gas-phase reaction in which HBr adds oxidatively to the acetylacetonato complex Rh(acac)(CO) to produce RhH(acac)Br(CO), acac: acetylacetonate
functional: ωB97X-D3(BJ)
Br-H distance (broken bond, in the product): 2.82 Å
Br-H Mayer bond order (broken bond, in the product): 0.02
Rh-Br distance (new bond in the product): 2.41 Å
Rh-Br Mayer bond order (new bond in the product): 0.95
Rh-H distance (new bond in the product): 1.49 Å
Rh-H Mayer bond order (new bond in the product): 0.96